| Crystal | Symmetry | System | Theory | Remark | Result |
|---|---|---|---|---|---|
| V_O–S complex near the a-Al2O3/a-InGaZnO4 interface | - | at a depth of 0.7 Å in amorphous InGaZnO4 from interface 2 | HSE | one site in one model; one charge is only metastable; the glass itself may hold the carrier; the passivant doesn't stay bonded at the defect; includes a wider rearrangement of the stack; an unsure charge correction; its depth differs with its charge; this method missed its lab check | thermodynamic charge-state transition energy (+6/+5) measured from the valence band top of amorphous InGaZnO4 3.48 eV |
| β-Si3N4(0001) surface with OH and NH densities of 6.0 and 6.0 per nm², after 0.7 HF per nm² were adsorbed | - | 1.50 nm² slab cell | r²SCAN+rVV10 | the starting surface has a lower form | mean net atomic charge (Bader) of added H with 1 O neighbors 0.64 e; d_H-O (avg.), added H bound to 1 O 0.982 Å |
| GaAs | F-43m | ordered substitutional alloy with Bi occupying 1/8 of the As sites, neutral Ga8As7Bi supercell, space group F-43m, uniaxial tension along [111], all other stress components relaxed | r²SCAN | - | transverse strain perpendicular to the loading direction and to [1-10] at 1% tensile strain -0.2 %; transverse strain perpendicular to the loading direction and to [1-10] at 2.5% tensile strain -0.4 %; transverse strain perpendicular to the loading direction and to [1-10] at 5% tensile strain -0.7 %; transverse strain perpendicular to the loading direction and to [1-10] at 7.5% tensile strain -1.0 %; transverse strain perpendicular to the loading direction and to [1-10] at 10% tensile strain -1.2 %; transverse strain perpendicular to the loading direction and to [1-10] at 12.5% tensile strain -1.3 % |
| amorphous In-Ga-Zn oxide (In:Ga:Zn = 2:3:1) | - | O atom (bonded to 1 Ga and 2 Zn; 3.79 Å from the defect) at an O vacancy holding one H (charge +1; as H on metal; the missing O was bonded to 2 Ga and 1 Zn; nearest metals Ga at 1.7 Å, Ga at 1.7 Å, Zn at 2.6 Å, Ga at 3.5 Å and Zn at 3.5 Å) | r²SCAN | such values missed their lab check; a learned potential made the glass; includes a lasting rearrangement of the glass | electric quadrupole coupling constant C_Q of the O-17 nucleus -2.95 MHz; quadrupolar asymmetry parameter ηQ 0.65 |
| the aqueous cleavage of the Si-N bond of Si(NH2)(OH)2-NH2 (a cluster model of silicon nitride) by HO2⁻ (keeping its O-O bond) | - | 3 further explicit waters, etchant at 1 mol/L, associative path | DLPNO-CCSD(T)/CBS//B3LYP-D4 plus ωB97M-V/SMD solvation | this method missed its lab check | Gibbs free energy of the product complex relative to the separated reactants at 25 °C -31.2 kJ/mol |
| a shorted capacitor of polar (Pca21) ZrO2 (111) between Ru(0001) electrodes | - | 6 cation planes thick, hcp Ru strained to fit the film, abrupt single-domain model, polarization counted from cubic fluorite, polarized from bottom to top, with one O vacancy just above cation plane 5 from the bottom (by its place in the cubic fluorite), on a site that is fourfold in the bulk, one per 46 Å², neutral cell | r²SCAN+rVV10 | not checked against measurements | defect formation energy of the vacancy (chemical potential from O2 at 0 K, no correction applied) 5.97 eV; defect-induced Bader electron gain of the bottom electrode's own atoms 0.12; electrons transferred from defect to top-electrode atoms (Bader) 0.41 |
| MgO | - | Li_Mg-Na_Mg, minimum-energy configuration at every charge state | HSE | the supercell may bias an open shell's anisotropy; not checked against measurements | ε(0/-1) − E_VBM at ΔV/V = -1.5% (hydrostatic) 0.594 eV; ε(0/-1) − E_VBM at ΔV/V = +1.5% (hydrostatic) 0.599 eV; ε(0/-1) − E_VBM at -2% (001) biaxial strain, lowest-energy orientation 0.532 eV; ε(0/-1) − E_VBM at +2% (001) biaxial strain, lowest-energy orientation 0.556 eV; defect level E(0/-1) − Ev in the most stable orientation, uniaxially stressed along [110] to -1% strain 0.577 eV; defect level E(0/-1) − Ev in the most stable orientation, uniaxially stressed along [110] to +1% strain 0.577 eV |
| gaseous AlH3(C2H4) | - | name: (ethylene)trihydridoaluminium | binary-encounter-Bethe (BEB) theory on Hartree-Fock orbitals with an ωB97M-V threshold | this method missed its lab check | peak value of the total electron ionisation cross-section Q_ion 9.69 Å² |
| the aqueous cleavage of the Si-O bond of Si(OSiH3)F2-OSiH3 (a cluster model of SiO2) by HF2⁻ | - | 1 further explicit water, etchant at 1 mol/L, an alternative to the lowest path found, associative path | DLPNO-CCSD(T)/CBS//B3LYP-D4 plus ωB97M-V/SMD solvation | this method missed its lab check; with so few waters the barrier may be far off | ΔG‡(25 °C, largest rise from reactants or any earlier minimum) 50.0 kJ/mol |
| the gas-phase protolysis MoBr4 + (CH3)2NNH2 → Mo(CH3N(CH3)NH)Br3 + HBr | - | - | transition-state theory with Eckart tunneling on PBE0-D3(BJ)//ωB97X-D3(BJ) | the same calculation in ωB97M-V missed its lab check on rates; overstated, as the saddle lies below the reactants | log₁₀ of the rate coefficient in cm³ molecule⁻¹ s⁻¹ at 100 °C in the high-pressure limit -13.3; log₁₀ of the rate coefficient in cm³ molecule⁻¹ s⁻¹ at 200 °C in the high-pressure limit -13.6; log₁₀ of the rate coefficient in cm³ molecule⁻¹ s⁻¹ at 300 °C in the high-pressure limit -13.8; log₁₀ of the rate coefficient in cm³ molecule⁻¹ s⁻¹ at 400 °C in the high-pressure limit -13.8 |
| 4H-SiC(000-1) terminated by one H per top-layer C atom, after adsorption of 6.1 H nm⁻² | - | reaction H(g) → H(surface), 0.98 nm² slab cell | r²SCAN+rVV10 | this method missed its lab check on metals; a rebuilt layer, which a real surface needn't reach; on the hexagonally stacked one of this polytype's two terraces | coverage-averaged reaction energy, 0 → this coverage -2.26 eV |
| monoclinic ZrO2 | P21/c | Cl_O-Sc_Zr, charge +1, spin 1/2, on the O site with 3 Zr at a mean 2.09 Å, about C1 symmetry, nucleus: Zr with 7 O at 2.06 to 2.26 Å, 2.26 Å from the atom with the most spin | DD-PBE0 on HSE06 geometries | this charge is never the stable one; the isotropic part lacks core polarization | ⁹¹Zr dipolar hyperfine term T (A∥ = a_iso + 2T) 0.34 MHz |
| anatase (TiO2) | - | Pd_i, most stable configuration on the diffusion path | r²SCAN | not checked against measurements | min eig(Pij), elastic dipole tensor, q = +2, EF − E_VBM = 0 (positive for expansion) 10.5 eV; intermediate principal value of the elastic dipole tensor (positive = expansive) for charge state +2, Fermi level at the VBM 14.2 eV; highest principal component of the elastic dipole tensor, P_max (charge state +2, Fermi level at the valence band maximum, positive for expansion of the host) 14.2 eV |
| initially bare SrO-terminated tetragonal SrTiO3(001) surface with 2 Br in place of each of 5.0 O per nm² | - | reaction O(surface) + 2 HBr(g) → 2 Br(surface) + H2O(g), 1.21 nm² slab cell | rev-vdW-DF2//r²SCAN+rVV10 | not checked against measurements; a rebuilt layer, which a real surface needn't reach | coverage-averaged reaction energy, 0 → this coverage -2.26 eV; average reaction energy from 2.5 per nm² to this coverage -1.54 eV |
| zinc blende Zn0.67Mg0.33O with La on 8.33% of the cation sites and compensating vacancies on 4.17% of the cation sites | - | stress-free, one quasi-random Zn26Mg16La4O48 cell | r²SCAN+rVV10 | - | V per cation 24.36 Å3 |
| a-SiO2 terminated by OSi(CH3)3 (2.1 nm⁻²) and OH (2.1 nm⁻²) | - | O atom (in C3H6O; bonded to C, and to Si of the surface) of reacted acetone (turned into C4H9O (with CH3 from the slab, on Si)), coverage 0.69 × 10¹⁴ cm⁻² | PBEsol ΔSCF on r²SCAN+rVV10 geometries | its lab check passed, but had no case like this; one small patch, and a learned potential made the glass; the surface is metastable, as it has a lower form; other products may be lower | O 1s BE (vs. E_vac of the adsorbate-free surface, one-point calibration to experiment) 536.52 eV; O 1s binding energy shift relative to the substrate peak -1.02 eV |
| amorphous gallium-zinc oxide (1:1 Ga:Zn) | - | O atom (bonded to 2 Ga and 1 Zn; 3.00 Å from the defect) at interstitial H (charge +1; as a hydroxyl; nearest metals Ga at 2.4 Å, Ga at 2.4 Å, Zn at 2.5 Å, Zn at 2.6 Å and Zn at 2.9 Å) | r²SCAN | such values missed their lab check; a learned potential made the glass | electric quadrupole coupling constant C_Q of the O-17 nucleus -5.48 MHz; quadrupolar asymmetry parameter ηQ 0.71 |
| amorphous HfO2 with 6.7 OH per nm², then with OH replaced by F at 5.0 per nm² | - | recoil ejection of HfF from the surface, 17.33 eV kick of the HfF group as a whole away from the surface along its normal, attached through 3 Hf-O and 2 Hf-F bonds, Hf 1.91 Å below the topmost atom, 1.19 nm² cell at 0 K, one trajectory, fragment = kicked atoms with any co-departing ligands, minus dropped ones | r²SCAN molecular dynamics | a learned potential made the glass | peak restoring force F_max on the ejecting fragment 9.14 eV/Å; rise of the departing fragment at the greatest force 1.54 Å |
| gaseous InS | - | name: indium monosulfide | binary-encounter-Bethe (BEB) theory on Hartree-Fock orbitals with an ωB97M-V threshold | this method missed its lab check | peak value of the total electron ionisation cross-section Q_ion 8.79 Å² |
| TiSi | Pnma | Ar bound to the Si vacancy, Ar coordination: 5 Ti + 2 Si | r²SCAN | rough, from a coarse k-mesh | defect relaxation volume 10.6 Å3 |
| bare Si0.5Ge0.5(100) in the p(2×2) buckled-dimer reconstruction | - | etch step (*Ge)(*GeCl)(*Si)SiCl → the surface without it + SiCl2(g) (SiCl2 leaving, with its neighbour's Cl; once the site has reacted with 1 Cl2), A_cell = 1.22 nm² | HSE06-D3(BJ)//r²SCAN+rVV10 | for the first to leave a perfect terrace; its k-points omit Γ, so the gap may be too wide; one random arrangement of the alloy | calculated post-step slab gap (thin slab, incl. surface states, free of gaseous products) 0.71 eV; vacuum-aligned highest occupied level of the product slab, free of gaseous products -5.04 eV; E_LUMO − E_vac of the slab (after the step, any gaseous product desorbed) -4.33 eV |
| RuSi | Pm-3m | antimony diffusing by the vacancy mechanism, starting from an Sb_Ru–V_Ru pair, whose minimum-energy arrangement puts Sb on the Si sublattice | PBEsol on r²SCAN geometries | the same calculation in r2SCAN missed its lab check; may not be converged with the cell's size; an upper bound | diffusion activation energy at constant vacancy concentration 2.68 eV |
| cubic Y2O3 | Ia-3 | Ni on Y's site, charge -1, spin 1, on the Y site with 6 O at a mean 2.28 Å, about S6 symmetry, nucleus: Y with 6 O at 2.22 to 2.36 Å, 3.97 Å from the atom with the most spin, mean of 6 alike | HSE | hardly checked against measurements for such a metal; the isotropic part lacks core polarization | ⁸⁹Y Fermi contact coupling a_iso -0.39 MHz; A_dip(⁸⁹Y) (A∥ = A_iso + 2A_dip) -0.08 MHz |
| clean (110) surface of molybdenum | - | C atom (bonded to 3 H and C; one of 3 alike) of intact adsorbed tBuNH2, coverage 0.89 × 10¹⁴ cm⁻² | PBEsol ΔSCF on r²SCAN+rVV10 geometries | not checked against measurements | core-level C 1s binding-energy shift (relative to C bonded to 3 H and C in gaseous tBuNH2, after adding the adsorbate-free surface's work function) -0.81 eV |
| CH3NH2 on Al/Ru-terminated RuAl(110) | - | - | optB88-vdW//rev-vdW-DF2 | the same calculation in rev-vdW-DF2 missed its lab check on binding energies | free energy of adsorption with harmonic vibrational contributions at 200 °C and 10 Pa 0.02 eV; free energy of adsorption with harmonic vibrational contributions at 300 °C and 10 Pa 0.26 eV; free energy of adsorption with harmonic vibrational contributions at 400 °C and 10 Pa 0.50 eV |
| 2H-WSe2 | - | v_W-H_i, 2H polytype, at the measured lattice, charge +1, atom: Se with 2 W at 2.46 to 2.55 Å, 2.6 Å from the defect | HSE06 ΔSCF on r²SCAN geometries | such values missed their lab check, which had only other elements; the ground state's spin is unsure | Se 3d core-electron binding energy shift (ΔCEBE) relative to the pristine lattice -0.77 eV |
| third transition state in the aqueous cleavage of the Si-O bond of Si(OH)3-OAs(OH)2 (a cluster model of arsenic-doped oxide) by two HF | - | 3 further explicit waters, etchant at 1 mol/L, its parts already together, associative path; at this point: Si-O breaks | B3LYP-D4/C-PCM | - | internuclear distance of the scissile Si–O bond to the leaving group 2.148 Å; imag. freq. (abs. value) 101 cm⁻¹ |
| c-BN | - | Si_B-Si_B, minimum-energy configuration at every charge state | HSE | the pair may not be bound; not checked against measurements | min eig(Pij), elastic dipole tensor, q = +2, EF − E_VBM = 0 (positive for expansion) 34.9 eV; intermediate principal value of the elastic dipole tensor (positive = expansive) for charge state +2, Fermi level at the VBM 35.3 eV; highest principal component of the elastic dipole tensor, P_max (charge state +2, Fermi level at the valence band maximum, positive for expansion of the host) 35.4 eV |
| clean NiAl(110) surface | - | ordered monolayer of the carboxylic acid C13H23F3O2 (R-COOH → RCOO* + ½ H2, R = 12,12,12-trifluorododecyl), 2.89 × 10¹⁴ molecules/cm², 1 per cell | rev-vdW-DF2 | this kind of calculation missed its lab check; such tilts were far too large | inclination of the molecular tails to the surface normal 58 ° |
| CaF2 | Fm-3m | Ga_i, most stable configuration on the diffusion path | HSE | depends on the cell's size; not checked against measurements | min eig(Pij), elastic dipole tensor, q = +3, EF − E_VBM = 0 (positive for expansion) 13.1 eV; intermediate principal value of the elastic dipole tensor (positive = expansive) for charge state +3, Fermi level at the VBM 18.7 eV; highest principal component of the elastic dipole tensor, P_max (charge state +3, Fermi level at the valence band maximum, positive for expansion of the host) 22.5 eV |
| first transition state in the aqueous cleavage of the Hf-O bond of Hf(OSiH3)2(OH)-OSiH3 (a cluster model of a silicate of Hf) by H2O2 (keeping its O-O bond) | - | 3 further explicit waters, etchant at 1 mol/L, a path on which the metal first binds the new group; at this point: Hf-O forms and H transfer | ωB97M-V/SMD//B3LYP-D4 | - | Wiberg bond index of the Hf–O bond to the leaving group 0.64; charge of the central Hf in Knizia's intrinsic atomic orbital scheme 1.70 e; net atomic charge of the leaving O from IAO population analysis -0.97 e; bond order (Wiberg) of the nascent Hf–O bond 0.28 |
| WC | P-6m2 | rhodium diffusing by the vacancy mechanism, replacing tungsten, with a tungsten-site vacancy as its partner | RPBE on r²SCAN geometries | not checked against measurements; activation energies built on it missed their lab check | migration barrier within the (001) plane 3.84 eV; upper bound on the barrier to 3D long-range migration, Em 4.15 eV; highest transition-state energy among the impurity hops, referenced to the ground-state impurity–vacancy complex 3.53 eV |